At the HSE06 on r²SCAN+rVV10 geometries level, Mo-site-doped 2H-MoS<sub>2</sub> (P63/mmc) with an atomic ratio Sn/(Mo + Sn) of 4.17% (7.7×10²⁰ cm⁻³) (no SOC, bulk layered, periodic neutral dopants at the undoped r2SCAN+rVV10 lattice constants, mm2 site) (remark: not checked against measurements; another form is close in energy, and other methods may prefer it) shows a calculated gap between the doped cell's filled and empty bands (at the sampled k-points) of 0.497 eV.
At the HSE06 on r²SCAN geometries level, 4H-SiC (P63mc) with a substitutional Se concentration of 1.3×10²¹/cm³ (2.78% of C lattice sites) (neutral dopants in a periodic supercell, hexagonal site with 4 Si neighbours, lattice fixed at the undoped host's r2SCAN values, site symmetry m, without spin-orbit coupling) (remark: not checked against measurements; another form is close in energy, and other methods may prefer it) shows a calculated gap between the doped cell's filled and empty bands (at the sampled k-points) of 0.723 eV.